First-principles data

Ni9Mn2Nb (P4/mmm, No. 123) by r2SCAN meta-GGA -> theoretical density 8.78 g/cc, energy relative to competing phases 15 meV/atom, cohesive energy of the solid 4.78 eV/atom, D(EF) 0.52 per eV per atom